DFT results

Ba3In2Sn9 [Immm] was studied in r2SCAN (remark: elastically unstable), where its C11 equals 45.1 GPa, its C12 equals 35.2 GPa, its C13 equals 32.6 GPa, its C22 equals 53.4 GPa, its C23 equals 28.7 GPa and its C33 equals 40.7 GPa.
Within r2SCAN, Ca2MgCu3Ga4 [P-4m2] is found to have a C11 of 93.9 GPa, a C12 of 48.8 GPa, a C13 of 59.7 GPa, a C33 of 104 GPa, a C44 of 38.8 GPa and a C66 of 36.3 GPa.
Ba2BiScO6 [Fm-3m] was studied in r2SCAN, where its C11 equals 259 GPa, its C12 equals 77.1 GPa and its C44 equals 86.9 GPa.
Within r2SCAN, Rh2PdB2 [Cc] is found to have a C44 of 98.7 GPa, a C55 of 102 GPa, a C66 of 39.6 GPa, a C15 of 7.8 GPa, a C25 of -8.3 GPa and a C35 of -6.6 GPa.
Within r²SCAN+rVV10, In(TeO3)Br [P2_1/c] is found to have a C11 of 52.0 GPa, a C12 of 7.5 GPa, a C13 of 25.4 GPa, a C22 of 131 GPa, a C23 of 20.8 GPa and a C33 of 131 GPa.
Within r2SCAN, BaRuInGa2 [P4/mmm] is found to have a C11 of 191 GPa, a C12 of 21.8 GPa, a C13 of 15.5 GPa, a C33 of 194 GPa, a C44 of 20.3 GPa and a C66 of 31.2 GPa.
Ba2SrIn2Sb4 [C2/m] was studied in r²SCAN+rVV10, where its C46 equals 0.1 GPa.
Ba7Mn(BO3)6 [R-3] was studied in r²SCAN+U, where its C11 equals 103 GPa, its C12 equals 39.2 GPa, its C13 equals 59.3 GPa, its C33 equals 137 GPa, its C44 equals 29.5 GPa and its C14 equals 1.4 GPa.
Within r²SCAN+rVV10, BaLaAgTe3 [P2_1/m] is found to have a C11 of 45.4 GPa, a C12 of 26.8 GPa, a C13 of 23.0 GPa, a C22 of 73.4 GPa, a C23 of 20.2 GPa and a C33 of 61.6 GPa.
Within r2SCAN, Zr2CoPdCu2In2 [P-4m2] is found to have a C11 of 226 GPa, a C12 of 62.7 GPa, a C13 of 116 GPa, a C33 of 177 GPa, a C44 of 81.2 GPa and a C66 of 34.4 GPa.
Within r2SCAN, Y2BiIrO8 [Cmmm] is found to have a C11 of 361 GPa, a C12 of 19.8 GPa, a C13 of 143 GPa, a C22 of 280 GPa, a C23 of 80.7 GPa and a C33 of 345 GPa.
Within r2SCAN, YMgRh2Si2 [P-3m1] is found to have a C11 of 246 GPa, a C12 of 94.5 GPa, a C13 of 65.0 GPa, a C33 of 184 GPa, a C44 of 62.9 GPa and a C14 of 23.8 GPa.